formula  system  functional  remark  ε(+1/0) − E_VBM, a-La₂O₃ [eV]  ε(0/-1) − E_VBM, a-La₂O₃ [eV]
F-decorated O vacancy near the interface of amorphous La₂O₃ on amorphous SiO₂  at a depth of 0.5 Å in amorphous La₂O₃ from interface 1  HSE06  one site in one model; a metastable level; includes a wider rearrangement of the stack; this method missed its lab check  4.56  2.29